First-principles data

r²SCAN+rVV10 gives NiCp2 adsorbed on α-cristobalite SiO2(101) with 2.4 OSiMe3 and 2.4 OH per nm² (coverage 0.61 per nm², reacted: NiC11H13 (with CH3 from the surface, on Si), 2 Ni-C bonds opened) (remark: not checked against measurements; one of several forms of this termination; other products may be lower) an adsorption energy of the reacted state relative to the gas-phase molecule (negative if exothermic) of -0.55 eV.
r²SCAN+rVV10 predicts that Si2Cl6 adsorbed on bare monoclinic HfO2(-111) (coverage 0.76 per nm², reacted: split into Si2Cl4 (on Hf and O) and 2 × Cl (on Hf), 2 Si-Cl bonds opened) (remark: not checked against measurements; other products may be lower) has an adsorption energy of the reacted state relative to the gas-phase molecule (negative if exothermic) of -4.22 eV.
rev-vdW-DF2 predicts that SiH4 adsorbed on Mo(110), with half a layer of O in threefold hollows (2×1) (coverage 0.89 per nm², reacted: split into SiH3 (on O) and H (on Mo), 1 Si-H bond opened) (remark: not checked against measurements; other products may be lower) has an adsorption energy of the reacted state relative to the gas-phase molecule (negative if exothermic) of -1.16 eV.
rev-vdW-DF2 gives hexafluorobutadiene adsorbed on Ru(0001), with a quarter layer of O in hcp hollows (2×2) (coverage 0.99 per nm², reacted: split into F (on Ru) and C4F5 (on O and Ru), 1 C-F bond opened) (remark: not checked against measurements; other products may be lower) an adsorption energy of the reacted state relative to the gas-phase molecule (negative if exothermic) of -2.56 eV.
ωB97M-V//r²SCAN+rVV10 predicts that TiCl4 on fluorinated α-Al2O3(1-102) with a terminal F coverage of 8.2 nm⁻² and a bridging F coverage of 8.2 nm⁻² (coverage 0.82 per nm², reacted: split into TiCl3 (on F) and Cl (on Al), 1 Ti-Cl bond opened) (remark: not checked against measurements; the surface is metastable, as it has a lower form; other products may be lower) has an adsorption energy of the reacted state relative to the gas-phase molecule (negative if exothermic) of -2.46 eV.
HSE06-D3//r²SCAN+rVV10 predicts that ClF3 adsorbed on hydroxylated hexagonal La2O3(0001) with 10.0 OH per nm² (coverage 0.83 per nm², reacted: split into F2Cl (on La) and F (on La), 1 Cl-F bond opened) (remark: not checked against measurements; one of several forms of this termination; the surface is metastable, as it has a lower form; other products may be lower) has an adsorption energy of the reacted state relative to the gas-phase molecule (negative if exothermic) of -4.93 eV.
vdW-DF2 gives Si2Cl6 on bare TiN(111) (Ti termination) (coverage 1.08 per nm², reacted: split into Si2 (on Ti) and 6 × Cl (on Ti), 6 Si-Cl bonds opened) (remark: the same calculation in r2SCAN+rVV10 missed its lab check; other products may be lower) an adsorption energy of the reacted state relative to the gas-phase molecule (negative if exothermic) of -12.20 eV.
rev-vdW-DF2//r²SCAN+rVV10 predicts that HfCl4 on clean β-Ga2O3(010) (coverage 0.73 per nm², reacted: split into HfCl3 (on Ga and O) and Cl (on Ga), 1 Hf-Cl bond opened) (remark: not checked against measurements; the surface is metastable, as it has a lower form; other products may be lower) has an adsorption energy of the reacted state relative to the gas-phase molecule (negative if exothermic) of -3.88 eV.
r²SCAN+rVV10 gives NF3 on hydroxylated bixbyite Y2O3(111) with 3.1 bridging OH per nm² (coverage 0.52 per nm², reacted: split into NO (with O from the surface, on O and Y) and 3 × F (on Y), 3 F-N bonds opened) (remark: not checked against measurements; other products may be lower) an adsorption energy of the reacted state relative to the gas-phase molecule (negative if exothermic) of -6.78 eV.
HSE06-D3//r²SCAN+rVV10 predicts that SiH2Cl2 adsorbed on chlorinated rutile TiO2(110), with 2.6 terminal Cl and 2.6 bridging Cl per nm² (coverage 0.87 per nm², reacted: split into SiHCl2 (on O) and H (on Cl), 1 Si-H bond opened) (remark: not checked against measurements; depends on the slab's thickness; other products may be lower) has an adsorption energy of the reacted state relative to the gas-phase molecule (negative if exothermic) of -0.56 eV.
rev-vdW-DF2//r²SCAN+rVV10 predicts that SiCl2 on the 2×1 reconstructed Si(100) surface terminated by one H per dimer atom (coverage 0.85 per nm², reacted: its Si on 2 Si, inserted into a surface bond, and in the surface 1 Si-Si bond opened) (remark: not checked against measurements; other products may be lower) has an adsorption energy of the reacted state relative to the gas-phase molecule (negative if exothermic) of -0.67 eV.
r²SCAN+rVV10 gives trimethyl(pyrrolidino)silane adsorbed on bare monoclinic WO3(001) (coverage 0.92 per nm², reacted: its Si on 1 O, rearranged, and in the adsorbate 1 Si-C bond opened and 1 C-N bond formed) (remark: not checked against measurements; electrons probably enter the slab's conduction band, so it's sensitive to the cell and method; other products may be lower) an adsorption energy of the reacted state relative to the gas-phase molecule (negative if exothermic) of -2.42 eV.
rev-vdW-DF2//r²SCAN+rVV10 gives atomic H adsorbed on Ge(111), with one H on each top Ge atom (coverage 0.80 per nm², reacted: H2 (with H from the surface, unbound)) (remark: not checked against measurements; other products may be lower) an adsorption energy of the reacted state relative to the gas-phase molecule (negative if exothermic) of -1.72 eV.
rev-vdW-DF2//r²SCAN+rVV10 predicts that AlCl3 adsorption on AlN(0001) with F coverage of three quarters relative to the top Al atoms (coverage 1.00 per nm², reacted: split into AlCl2 (on Al and F) and Cl (on Al), 1 Al-Cl bond opened) (remark: not checked against measurements; the slab has an unscreened polarization field; counts from the monomer, though the vapour can be largely dimers; other products may be lower) has an adsorption energy of the reacted state relative to the gas-phase molecule (negative if exothermic) of -3.36 eV.
vdW-DF2 predicts that SiH3(NEt2) adsorbed on bare Rh(111) (coverage 1.01 per nm², reacted: split into SiC4H10N (on Rh) and 3 × H (on Rh), 3 Si-H bonds opened) (remark: the same calculation in r2SCAN+rVV10 missed its lab check) has an adsorption energy of the reacted state relative to the gas-phase molecule (negative if exothermic) of -2.48 eV.
rev-vdW-DF2 gives SF6 on a distorted clean cubic TaN(100) surface (coverage 0.65 per nm², reacted: split into SF2 (on Ta) and 4 × F (on Ta), 4 S-F bonds opened) (remark: the same calculation in r2SCAN+rVV10 missed its lab check; the thin slab distorts; the surface is metastable, as it has a lower form) an adsorption energy of the reacted state relative to the gas-phase molecule (negative if exothermic) of -10.94 eV.